F/AlN(0001) at θ = 0.75 F per surface Al, surface Al atom (bonded to 3 N; 2.0 Å below the adsorbate-free surface's top heavy atom) beside intact adsorbed HNMe2, coverage 1.00 per nm² | HSE06 ΔSCF on r2SCAN+rVV10 geometries (remark: its lab check passed, but had no case like this; the slab has an unscreened polarization field; the slab's own field lowers the top's lines by roughly 0.55 eV against the substrate's; its calibration, in a metal, may not carry over; a bond of the surface opens) | Al 2p3/2 binding energy (referenced to the vacuum level of the adsorbate-free surface, calibrated to one measured line) 80.76 eV
monoclinic zirconium oxide (P21/c, No. 14), defect pair of a Cl-for-O substitution and a La-for-Zr substitution, charge +1, spin 1/2, on the O site with 3 Zr at a mean 2.09 Å, about C1 symmetry, nucleus: Zr with 6 O at 2.04 to 2.23 Å and 1 Cl at 2.60 Å, 4.94 Å from the atom with the most spin | hybrid DFT (HSE06) (remark: this charge is never the stable one) | e²qQ/h (⁹¹Zr) -45.7 MHz | EFG asymmetry parameter η 0.35 | Voronoi spin population of the atom 0.016 electrons | s-projected spin magnetization within the atom's PAW sphere 0.002 electrons | site-projected net spin of p character (PAW sphere) 0.002 electrons | d-orbital spin population in the atom's PAW sphere 0.005 electrons
β-Si3N4(0001) with NH2 and NH coverages of 6.0 and 6.0 nm⁻², band of the N-C stretch of CH2 bonded to C and N (mixed with the rock of CH3 bonded to C; C-C stretch of CH3 bonded to C; one mode per cell) at the reacting site after the step N-Hf(NH2)(NEtMe)2* + NH3 → N-Hf(NH2)2(NEtMe)* + HNEtMe (earlier: Hf(NEtMe)4 binds at N-H and loses NEtMe as HNEtMe, then NH3 replaces the grafted group's NEtMe with NH2, releasing HNEtMe), 1.5 nm² cell | DFT-PBEsol (remark: not checked against measurements; the product may have lower forms) | per-cell infrared absorption intensity for light polarized normal to the surface 1.0 km/mol
Al substituting for W at the coincidence interface of tetragonal WSi2(110) with Si-terminated 3C-SiC(111), one solute atom per 0.71 nm², matched at 4:9 surface cells, rotated by 0.2°, SiC strained by -1.7% and -2.5% | DFT (r2SCAN) (remark: this method missed its lab check; an idealized interface, with no sites tried inside the SiC) | Rice-Wang strengthening energy per solute atom (positive = strengthening, negative = embrittling), solute remaining on the WSi2 surface -1.38 eV | change in interfacial work of separation ΔW_sep per area, solute on the WSi2 side after fracture -0.31 J m⁻²
amorphous In-Ga-Zn-O (In:Ga:Zn = 3:2:1), Ga atom (bonded to 4 O; 2.79 Å from the defect) at interstitial H (charge +1; as a hydroxyl; nearest metals In at 2.6 Å, In at 2.7 Å, In at 2.7 Å, Ga at 2.8 Å and In at 3.0 Å) | DFT (r2SCAN) (remark: not checked against measurements; a learned potential made the glass; without the cell's charged background, about 0.2 eV higher per unit of positive charge; with the core hole its sign may differ) | initial-state Ga 1s binding energy relative to the average for gallium in the defect-free film 0.14 eV | initial-state Ga 1s core-level binding energy shift relative to the same atom in the defect-free structure -0.17 eV
the reaction Ni(iPr-dad)2* → Ni(CH3CH(CH3)NCHCHNC(CH3)CH3)(iPr-dad)* + H* on Ni/Si-terminated NiSi(111) precovered with 3.9 CH3 per nm², 1.54 nm² cell, iPr-dad: 1,4-diisopropyl-1,4-diazabutadiene | harmonic transition-state theory on r2SCAN+rVV10//rev-vdW-DF2 (remark: the same calculation in rev-vdW-DF2 missed its lab check on clean surfaces' barriers; may be too fast, as any rise to the separated fragments isn't counted) | log10 of the forward rate coefficient in s⁻¹ at 200 °C 10.9 | log10 of the forward rate coefficient in s⁻¹ at 300 °C 11.0 | log10 of the forward rate coefficient in s⁻¹ at 400 °C 11.1
platinum dialuminide (Fm-3m, No. 225), vacancy-mediated migration of Ca, on Al's site, paired with a vacancy of Al | DFT (r2SCAN) (remark: not checked against measurements) | solute–vacancy binding energy (positive = attractive) 0.80 eV
the product complex of the gas-phase protolysis Pt(OH)F5 + H2O → Pt(OH)2F4 + HF, triplet | PW6B95-D3(BJ)//ωB97X-D3(BJ) (remark: not checked against measurements; strong spin-orbit coupling is left out) | ΔH_298 with respect to the isolated reactants -78.6 kJ/mol
elementary step Al(C2H5)2(Cp)* -> Al(C2H5)2* + (Cp)* on the Al/Ni-terminated NiAl(110) slab | rev-vdW-DF2 (remark: this method missed its lab check; an adsorbate's ring lies on the surface, and has nearly left its metal; no saddle was found on the path) | barrier along the proposed path, relative to the adsorbed reactant 0.12 eV
the reaction Ru(CH2CHCH2)2(cod)* → Ru(CH2CHCH2)(cod)* + CH2CHCH2* on Ru(0001) precovered with 10.1 H per nm², 1.59 nm² cell, cod: 1,5-cyclooctadiene | r2SCAN+rVV10//rev-vdW-DF2 (remark: the same calculation in rev-vdW-DF2 missed its lab check on clean surfaces' barriers; the search may have missed a lower arrangement of the layer; any barrier to entering the layer is left out) | TS energy vs. gas-phase reactant -0.93 eV
HZO (Pc, No. 7), defect pair of a Ga-for-Hf substitution and an O vacancy, polar orthorhombic phase, Hf and Zr in alternate (001) planes, charge 0, spin 1/2, on the O site with 2 Hf and 1 Zr at a mean 2.11 Å, about C1 symmetry, nucleus: O with 2 Zr at 2.09 to 2.21 Å, 1 Hf at 2.19 Å and 1 Ga at 2.27 Å, 2.27 Å from the atom with the most spin | r2SCAN on HSE06 geometries (remark: this charge is never the stable one; in a test radical the isotropic part was over 25% off the all-electron value) | ¹⁷O isotropic hyperfine coupling constant -12.8 MHz | axial component of the ¹⁷O hyperfine tensor, (A∥ − A_iso)/2 -2.27 MHz
purple gold (Fm-3m, No. 225), vacancy-mediated migration of Y, on Al's site, paired with a vacancy of Al | DFT (r2SCAN) | Bader atomic charge of yttrium in the transition-state configuration 1.74 e | m_Y at the TS 0 μB | relaxation volume ΔV_rel at the transition state 14.4 Å³ | closest Y-Au contact in the saddle-point configuration 2.73 Å | closest Y-Al contact in the saddle-point configuration 3.15 Å
titanium disilicide (Fddd, No. 70), freestanding 2.98-nm-thick (001)-oriented thin film, with a the shortest axis and c the longest, 14 atomic layers, with 5.1 N atoms/nm² adsorbed in an ordered layer on the top face, 300 K, current along [1-10], by projection on atomic spheres | DFT (r2SCAN) (remark: magnetic here, unlike the bulk, perhaps spuriously; functionals differ widely on its moments) | surface-state fraction GSS/G of the ballistic conductance (states over 75% localised within 5 Å of the surface) 4 %
free-standing Hf0.5Zr0.5O2 slab (parent phase: polar orthorhombic Pca21, orientation: (001), cation layers: 6), polar axis c, Hf and Zr in alternate planes, 1×2 cell, with 2 × (OH⁻ added on the positive face and H⁺ added on the negative face), doped with 2 Sc for Hf and 1 O vacancy per 53 Å² cell, dopants in the outermost cation layer at the polarization's positive face | r2SCAN+rVV10 (remark: not checked against measurements; includes a lasting rearrangement of the host) | dopant-induced mean bond-vector change of cation layer 1 (layers counted from the polarization's positive face) 0.47 Å | dopant-induced mean bond-vector change of cation layer 2 (layers counted from the polarization's positive face) 0.14 Å | dopant-induced mean bond-vector change of cation layer 3 (layers counted from the polarization's positive face) 0.06 Å | dopant-induced mean bond-vector change of cation layer 4 (layers counted from the polarization's positive face) 0.02 Å | dopant-induced mean bond-vector change of cation layer 5 (layers counted from the polarization's positive face) 0.01 Å | dopant-induced mean bond-vector change of cation layer 6 (layers counted from the polarization's positive face) 0.00 Å
diamond cubic Si (Fd-3m), Au on Si's site next to Bi on Si's site, net spin 3 μB at charge +1 and 2 μB at charge 0, in a metastable form at charge 0 | DD-r2SCAN (remark: the spin is unsure; such values missed their lab check) | emission linewidth at 0 K for electron capture by the +1 charge state 0.08 eV | FWHM at 0 K of the luminescence from hole capture by a centre of charge 0 0.08 eV
intact Al–O bond close to the Al2O3/In0.5Ga0.5As(001) interface with As termination, 1.7 Å into the amorphous Al2O3 from interface 1, the upper As-terminated (001) face of In0.5Ga0.5As against Al2O3, total charge 0, reaction: Al-O + H2 → Al-H + H-O | r2SCAN+rVV10 (remark: one path at one site in one model; may include a change elsewhere in the stack; not checked against measurements) | Ea,fwd 0.96 eV | barrier height for the reverse reaction 1.52 eV | energy of reaction (final minus initial state) -0.56 eV